Simulation summary

crystal  symmetry  theory  result
WYBaKO$_{6}$  #216  PET-OMAD-S (machine-learned potential)  Voigt–Reuss–Hill shear modulus 77.00 GPa; modulus of elasticity (Hill average) 195.3 GPa; elastic constant C$_{11}$ 291.9 GPa; elastic constant C$_{12}$ 65.00 GPa; elastic constant C$_{44}$ 59.15 GPa; ν$_{VRH}$ 0.269
RhCu$_{3}$ intermetallic  #65  PET-OMat-S (machine-learned potential)  Voigt–Reuss–Hill shear modulus 55.71 GPa; modulus of elasticity (Hill average) 150.5 GPa; ν$_{VRH}$ 0.351; speed of sound (longitudinal, polycrystalline) 4.992 km s⁻¹; polycrystalline shear wave velocity 2.392 km s⁻¹; elastic Debye temperature θ$_{D}$ 344.9 K
Cu2InAlSe3S  P1  PET-MAD-S 1.6 (machine-learned potential)  Voigt–Reuss–Hill shear modulus 25.30 GPa; modulus of elasticity (Hill average) 67.11 GPa; highest Gamma-point phonon wavenumber of the calculated cell 394.3 cm-1; enthalpy of mixing ΔH$_{mix}$ from the I$\bar{4}$ end members Cu$_{2}$InAlS$_{4}$ and Cu$_{2}$InAlSe$_{4}$ 2.975 meV atom⁻¹; ν$_{VRH}$ 0.326; speed of sound (longitudinal, polycrystalline) 4.414 km s⁻¹
AgZn$_{3}$InTe$_{5}$ (silver zinc indium telluride)  #1  MACE-MPA-0 (machine-learned potential)  Voigt–Reuss–Hill shear modulus 16.84 GPa; modulus of elasticity (Hill average) 44.54 GPa; ν$_{VRH}$ 0.323; speed of sound (longitudinal, polycrystalline) 3.416 km s⁻¹; polycrystalline shear wave velocity 1.748 km s⁻¹; elastic Debye temperature θ$_{D}$ 183.9 K
AgLi2LaP2  P-3m1  PET-OMat-S+D3(BJ) (machine-learned potential)  Voigt–Reuss–Hill shear modulus 22.44 GPa; modulus of elasticity (Hill average) 61.03 GPa; elastic constant C$_{11}$ 132.3 GPa; elastic constant C$_{12}$ 42.90 GPa; elastic constant C$_{13}$ 39.92 GPa; elastic constant C$_{33}$ 143.9 GPa
CuAgAl$_{10}$ intermetallic  #12  EAM (force field)  Voigt–Reuss–Hill shear modulus 31.02 GPa; modulus of elasticity (Hill average) 83.30 GPa; highest Gamma-point phonon wavenumber of the calculated cell 306.9 cm-1; enthalpy of mixing ΔH$_{mix}$ from the P$\bar{3}$m1 end members AgAl$_{5}$ and CuAl$_{5}$ 0.536 meV atom⁻¹; ν$_{VRH}$ 0.343; speed of sound (longitudinal, polycrystalline) 5.873 km s⁻¹
ordered BaSi$_{0.25}$Ge$_{0.75}$O$_{3}$  #1  DFT-HSE06  Voigt–Reuss–Hill shear modulus 27.50 GPa; modulus of elasticity (Hill average) 70.38 GPa; highest Gamma-point phonon wavenumber of the calculated cell 1009 cm-1; enthalpy of mixing ΔH$_{mix}$ from the P212121 end members BaSiO$_{3}$ and BaGeO$_{3}$ 1.977 meV atom⁻¹; ν$_{VRH}$ 0.280; speed of sound (longitudinal, polycrystalline) 4.314 km s⁻¹
K2Na2SSe  P4mm  PET-OMat-S (machine-learned potential)  Voigt–Reuss–Hill shear modulus 12.44 GPa; modulus of elasticity (Hill average) 31.25 GPa; elastic constant C$_{11}$ 41.39 GPa; elastic constant C$_{12}$ 5.40 GPa; elastic constant C$_{13}$ 15.46 GPa; elastic constant C$_{33}$ 37.31 GPa
ordered Rb$_{2}$S$_{0.5}$Se$_{0.5}$  #166  PET-OMAD-S+D3(BJ) (machine-learned potential)  Voigt–Reuss–Hill shear modulus 6.65 GPa; modulus of elasticity (Hill average) 17.84 GPa; elastic constant C$_{11}$ 26.96 GPa; elastic constant C$_{12}$ 14.79 GPa; elastic constant C$_{13}$ 14.97 GPa; elastic constant C$_{33}$ 26.54 GPa
ordered Cs$_{0.5}$Rb$_{0.5}$Li$_{2}$As  #25  PET-MAD-S 1.6+D3(BJ) (machine-learned potential)  Voigt–Reuss–Hill shear modulus 14.14 GPa; modulus of elasticity (Hill average) 34.43 GPa; ν$_{VRH}$ 0.218; speed of sound (longitudinal, polycrystalline) 3.466 km s⁻¹; polycrystalline shear wave velocity 2.082 km s⁻¹; elastic Debye temperature θ$_{D}$ 233.9 K
Y2ZnGeO6  R-3  SevenNet-0 (machine-learned potential)  Voigt–Reuss–Hill shear modulus 51.85 GPa; modulus of elasticity (Hill average) 138.2 GPa; elastic constant C$_{11}$ 256.6 GPa; elastic constant C$_{12}$ 144.0 GPa; elastic constant C$_{13}$ 67.29 GPa; elastic constant C$_{33}$ 199.3 GPa
Sr$_{2}$Bi$_{2}$Se$_{7}$ (strontium bismuth selenide)  #74  SevenNet-0 (machine-learned potential)  Voigt–Reuss–Hill shear modulus 9.23 GPa; modulus of elasticity (Hill average) 25.54 GPa; ν$_{VRH}$ 0.383; speed of sound (longitudinal, polycrystalline) 2.983 km s⁻¹; polycrystalline shear wave velocity 1.299 km s⁻¹; elastic Debye temperature θ$_{D}$ 138.1 K
Ta3NbW2  P4/mmm  SevenNet-0 (machine-learned potential)  Voigt–Reuss–Hill shear modulus 37.63 GPa; modulus of elasticity (Hill average) 107.2 GPa; elastic constant C$_{11}$ 291.0 GPa; elastic constant C$_{12}$ 216.5 GPa; elastic constant C$_{13}$ 211.5 GPa; elastic constant C$_{33}$ 285.9 GPa
Al$_{2}$Ge$_{2}$O$_{7}$  #12  DFT-PBEsol  Voigt–Reuss–Hill shear modulus 74.77 GPa; modulus of elasticity (Hill average) 196.0 GPa; ν$_{VRH}$ 0.311; speed of sound (longitudinal, polycrystalline) 7.904 km s⁻¹; polycrystalline shear wave velocity 4.140 km s⁻¹
InTlBa$_{2}$Br$_{5}$Cl  #1  MACE-MPA-0 (machine-learned potential)  Voigt–Reuss–Hill shear modulus 3.55 GPa; modulus of elasticity (Hill average) 9.83 GPa; ν$_{VRH}$ 0.385; speed of sound (longitudinal, polycrystalline) 2.209 km s⁻¹; polycrystalline shear wave velocity 0.957 km s⁻¹; elastic Debye temperature θ$_{D}$ 91.13 K
ordered Cd$_{0.25}$Hg$_{0.75}$Se$_{0.25}$S$_{0.5}$Te$_{0.25}$  #8  Stillinger-Weber (force field)  Voigt–Reuss–Hill shear modulus 22.22 GPa; modulus of elasticity (Hill average) 58.83 GPa; highest Gamma-point phonon wavenumber of the calculated cell 342.4 cm-1; enthalpy of mixing ΔH$_{mix}$ from the R3m end members CdHg$_{3}$Se$_{3}$Te and CdHg$_{3}$S$_{3}$Te 1.262 meV atom⁻¹; ν$_{VRH}$ 0.324; speed of sound (longitudinal, polycrystalline) 3.405 km s⁻¹
PbSnSi$_{2}$CGe$_{3}$  #8  PET-OMAD-S (machine-learned potential)  Voigt–Reuss–Hill shear modulus 32.76 GPa; modulus of elasticity (Hill average) 84.94 GPa; highest Gamma-point phonon wavenumber of the calculated cell 664.6 cm-1; enthalpy of mixing ΔH$_{mix}$ from the Cm end members Sn$_{2}$Si$_{2}$CGe$_{3}$ and Pb$_{2}$Si$_{2}$CGe$_{3}$ 10.70 meV atom⁻¹; ν$_{VRH}$ 0.296; speed of sound (longitudinal, polycrystalline) 4.413 km s⁻¹
silver niobium oxide (AgNbO$_{3}$)  #167  DFT-PBEsol  Voigt–Reuss–Hill shear modulus 64.82 GPa; modulus of elasticity (Hill average) 174.8 GPa; elastic constant C$_{11}$ 294.6 GPa; elastic constant C$_{12}$ 131.8 GPa; elastic constant C$_{13}$ 155.3 GPa
CoNi$_{5}$Al$_{2}$ intermetallic  #139  PET-OMat-S (machine-learned potential)  Voigt–Reuss–Hill shear modulus 77.56 GPa; modulus of elasticity (Hill average) 203.4 GPa; highest Gamma-point phonon wavenumber of the calculated cell 350.3 cm-1; enthalpy of mixing ΔH$_{mix}$ from the Pm$\bar{3}$m end members Ni$_{3}$Al and Co$_{3}$Al 13.72 meV atom⁻¹; ν$_{VRH}$ 0.311; speed of sound (longitudinal, polycrystalline) 6.146 km s⁻¹
Ta$_{2}$Nb$_{2}$Ru intermetallic  #139  MACE-MPA-0 (machine-learned potential)  Voigt–Reuss–Hill shear modulus 75.51 GPa; modulus of elasticity (Hill average) 205.7 GPa; elastic constant C$_{11}$ 378.7 GPa; elastic constant C$_{12}$ 204.0 GPa; elastic constant C$_{13}$ 167.4 GPa; elastic constant C$_{33}$ 399.6 GPa
BaCuZn2Ga  Imm2  MACE-MPA-0 (machine-learned potential)  Voigt–Reuss–Hill shear modulus 12.85 GPa; modulus of elasticity (Hill average) 34.86 GPa; ν$_{VRH}$ 0.356; speed of sound (longitudinal, polycrystalline) 3.078 km s⁻¹; polycrystalline shear wave velocity 1.454 km s⁻¹; elastic Debye temperature θ$_{D}$ 174.1 K
Pt4Se3S  I-42m  PET-OMAD-S (machine-learned potential)  Voigt–Reuss–Hill shear modulus 20.67 GPa; modulus of elasticity (Hill average) 58.33 GPa; highest Gamma-point phonon wavenumber of the calculated cell 376.3 cm-1; ν$_{VRH}$ 0.411
ordered Hg$_{0.6}$Zn$_{0.4}$Se$_{0.2}$Te$_{0.8}$  #160  PET-OMAD-S (machine-learned potential)  Voigt–Reuss–Hill shear modulus 14.78 GPa; modulus of elasticity (Hill average) 39.92 GPa; elastic constant C$_{11}$ 65.16 GPa; elastic constant C$_{12}$ 32.69 GPa; elastic constant C$_{13}$ 31.66 GPa; elastic constant C$_{33}$ 80.51 GPa
CrVO4-type indium orthovanadate  -  DFT-PBEsol  Voigt–Reuss–Hill shear modulus 41.62 GPa; modulus of elasticity (Hill average) 106.8 GPa; ν$_{VRH}$ 0.282; speed of sound (longitudinal, polycrystalline) 5.419 km s⁻¹; polycrystalline shear wave velocity 2.984 km s⁻¹; elastic Debye temperature θ$_{D}$ 414.8 K